Calculated properties

| Crystal | Space group | Functional | Result |
|---|---|---|---|
| Ga1 Hf1 Rh2 | Fm-3m | DFT (r2SCAN) | saturation magnetic polarisation J_s 0.078 T; P(E_F) 19 % |
| vanadium(III) metaphosphate (VP3O9) | Cc | r²SCAN+U | saturation magnetic polarisation J_s 0.14 T |
| AgPuTiS4 | Imma | DFT (r2SCAN) | saturation magnetic polarisation J_s 0.37 T; P(E_F) 96 % |
| Ge1 K1 O5 Pu1 | C2/c | r²SCAN+U | saturation magnetic polarisation J_s 0.28 T |
| Ag2 Cr2 S6 V1 | C2/m | DFT (r2SCAN) | saturation magnetic polarisation J_s 0.37 T |
| Fe1 K1 O8 Tc2 | C2/m | r²SCAN+U | saturation magnetic polarisation J_s 0.18 T; P(E_F) -100 % |
| Pt3AuO6 | Cmmm | DFT (r2SCAN) | saturation magnetic polarisation J_s 0.082 T; P(E_F) -17 % |
| haydeeite (Cu3Mg(OH)6Cl2) | - | r²SCAN+rVV10 | saturation magnetic polarisation J_s 0.18 T |